Computed values

| Crystal | Symmetry | Case | Functional | Result | experiment |
|---|---|---|---|---|---|
| InKS$_2$ | I-42d | - | DFT-PBE | calculated density 2.99 g/cc; E$_{compound}$ − E$_{competing}$ phases 26 meV/atom; E$_{coh}$ 3.26 eV per atom | - |
| CrZnKO$_3$ | R3m | - | DFT-r2SCAN | calculated density 4.73 g/cc; E$_{compound}$ − E$_{competing}$ phases 24 meV/atom; E$_{coh}$ 4.34 eV per atom | - |
| Li3BF2 | P-6m2 | - | r²SCAN+rVV10 | calculated density 2.07 g/cc; E$_{compound}$ − E$_{competing}$ phases 153 meV/atom; E$_{coh}$ 4.21 eV per atom | - |
| TcZnCu$_2$O$_6$ | P-1 | - | DFT-r2SCAN | calculated density 5.69 g/cc; E$_{compound}$ − E$_{competing}$ phases 133 meV/atom; E$_{coh}$ 4.38 eV per atom; total density of states (TDOS) at E$_F$ 0.19 per eV per atom | - |
| InYLi$_2$O$_4$ | I-4m2 | - | DFT-r2SCAN | calculated density 5.00 g/cc; E$_{compound}$ − E$_{competing}$ phases 37 meV/atom; E$_{coh}$ 5.15 eV per atom | - |
| Au$_4$I$_3$Cl | Pmm2 | - | rev-vdW-DF2 | calculated density 8.07 g/cc; E$_{compound}$ − E$_{competing}$ phases 20 meV/atom | - |
| In2ZrI6 | P21/c | - | DFT-r2SCAN | calculated density 4.80 g/cc; E$_{compound}$ − E$_{competing}$ phases -23 meV/atom; E$_{coh}$ 2.87 eV per atom | - |
| SmBaAgSe$_3$ | Cmcm | - | DFT-PBE | calculated density 6.21 g/cc | - |
| BiBa$_2$O$_3$I | R-3 | - | r²SCAN+rVV10 | calculated density 5.78 g/cc; E$_{compound}$ − E$_{competing}$ phases 40 meV/atom; E$_{coh}$ 4.68 eV per atom | - |
| HfNiS$_2$ | P3m1 | spin-unpolarized | DFT-r2SCAN | calculated density 7.48 g/cc; E$_{coh}$ 5.55 eV per atom | - |
| cubic Laves phase Ir$_2$Sr | - | - | DFT-r2SCAN | calculated density 13.73 g/cc; E$_{coh}$ 5.67 eV per atom; total density of states (TDOS) at E$_F$ 0.63 per eV per atom | - |
| MnMoO4 | C2/m | - | r²SCAN+rVV10 | calculated density 5.83 g/cc; E$_{compound}$ − E$_{competing}$ phases 41 meV/atom; E$_{coh}$ 5.64 eV per atom; total density of states (TDOS) at E$_F$ 0.16 per eV per atom | MnMoO4 (α, C2/m): density 4.05 g/cm³ (297 K, pycnometry) |
| tetragonal TlS | I4/mcm | - | r²SCAN+rVV10 | calculated density 7.61 g/cc; E$_{compound}$ − E$_{competing}$ phases -1 meV/atom; E$_{coh}$ 3.04 eV per atom | density 7.61 g/cm³ (tetragonal) |
| Hf2WTc3 | Ama2 | - | DFT-r2SCAN | calculated density 13.50 g/cc; E$_{compound}$ − E$_{competing}$ phases 81 meV/atom; E$_{coh}$ 6.92 eV per atom; total density of states (TDOS) at E$_F$ 0.96 per eV per atom | - |
| MnMgSe$_2$ | P-4m2 | - | DFT-r2SCAN | calculated density 3.84 g/cc; E$_{compound}$ − E$_{competing}$ phases 7 meV/atom; E$_{coh}$ 3.70 eV per atom | - |
| AgRhO3 | R-3c | - | DFT-r2SCAN | calculated density 7.71 g/cc; E$_{coh}$ 3.80 eV per atom; total density of states (TDOS) at E$_F$ 0.656 per eV per atom | - |